RuAg3F8 [C222] by hybrid DFT (HSE06) -> computed minimum direct energy gap 0.21 eV
Zr2NpBa3O9 [P-3m1] by hybrid DFT (HSE06) -> computed minimum direct energy gap 3.36 eV
Sr3P2O8 [P21/c] by hybrid DFT (HSE06) -> computed minimum direct energy gap 6.10 eV, computed electronic band gap Eg with SOC included 6.10 eV
Al2NiO4 [Cm] by hybrid DFT (HSE06) -> computed minimum direct energy gap 3.93 eV
wurtzite InSb [P63mc] by hybrid DFT (HSE06) -> computed minimum direct energy gap 0.37 eV, computed electronic band gap Eg with SOC included 0.11 eV, computed spin-orbit-corrected direct band-gap energy 0.11 eV; vs experiment: InSb (F-43m): band gap 0.17 eV (298 K); InSb (cubic, F-43m): band gap 0.18 eV (300 K)
Pb4B2O10S [P21/c] by hybrid DFT (HSE06) -> computed minimum direct energy gap 4.39 eV, computed electronic band gap Eg with SOC included 3.95 eV, computed spin-orbit-corrected direct band-gap energy 4.13 eV; vs experiment: band gap 4.03 eV (monoclinic)
KLiSeO3·2H2O [P1] by hybrid DFT (HSE06) -> computed minimum direct energy gap 6.44 eV, computed electronic band gap Eg with SOC included 6.08 eV
KMgH9C2O10 [P-1] by hybrid DFT (HSE06) -> computed minimum direct energy gap 7.07 eV, computed electronic band gap Eg with SOC included 7.03 eV
K2VF5·H2O [C2/c] by hybrid DFT (HSE06) -> computed minimum direct energy gap 3.58 eV
Al2BaTeO6 [C2/c] by DFT (r2SCAN) -> computed minimum direct energy gap 3.77 eV, computed electronic band gap Eg with SOC included 3.72 eV
C4H10Hg2O6P2 [P21/c] by hybrid DFT (HSE06) -> computed minimum direct energy gap 4.66 eV, computed electronic band gap Eg with SOC included 4.53 eV, computed spin-orbit-corrected direct band-gap energy 4.67 eV
CrMgSi2O6 [Pbca] by hybrid DFT (HSE06) -> computed minimum direct energy gap 3.84 eV
RbLiInI3 [P21/m] by r2SCAN+rVV10 -> computed minimum direct energy gap 3.06 eV, computed electronic band gap Eg with SOC included 2.94 eV
AlRuSc [I4mm] by hybrid DFT (HSE06) -> computed minimum direct energy gap 0.95 eV, computed electronic band gap Eg with SOC included 0.35 eV, computed spin-orbit-corrected direct band-gap energy 0.90 eV
SnCdSb2 [I-42d] by GW (G₀W₀@HSE06) -> computed minimum direct energy gap 0.16 eV, quasi-particle pole strength at the valence band top 0.75, quasiparticle weight at the conduction band minimum 0.76
RuFr2F6 [P-3m1] by hybrid DFT (HSE06) -> computed minimum direct energy gap 2.48 eV
C8HKN4O2 [P21/c] by hybrid DFT (HSE06) -> computed minimum direct energy gap 2.36 eV, computed electronic band gap Eg with SOC included 2.20 eV
VSn2F6 [C2/c] by hybrid DFT (HSE06) -> computed minimum direct energy gap 2.64 eV, computed electronic band gap Eg with SOC included 2.57 eV
C16H12O2S2 [P21/c] by r2SCAN+rVV10 -> computed minimum direct energy gap 2.76 eV
Cs2BaCu2Cl6 [C2/m] by hybrid DFT (HSE06) -> computed minimum direct energy gap 4.24 eV, computed electronic band gap Eg with SOC included 4.15 eV
Cs2I4O11 [P63] by hybrid DFT (HSE06) -> computed minimum direct energy gap 4.25 eV, computed electronic band gap Eg with SOC included 4.14 eV, computed spin-orbit-corrected direct band-gap energy 4.18 eV
Sr5W2N7 [P-1] by hybrid DFT (HSE06) -> computed minimum direct energy gap 2.17 eV, computed electronic band gap Eg with SOC included 2.14 eV, computed spin-orbit-corrected direct band-gap energy 2.16 eV
C12H12O2S [P1] by hybrid DFT (HSE06) -> computed minimum direct energy gap 3.40 eV, computed electronic band gap Eg with SOC included 3.30 eV
Ba3Po2Se [P-3m1] by hybrid DFT (HSE06) -> computed minimum direct energy gap 2.50 eV, computed electronic band gap Eg with SOC included 1.33 eV, computed spin-orbit-corrected direct band-gap energy 1.92 eV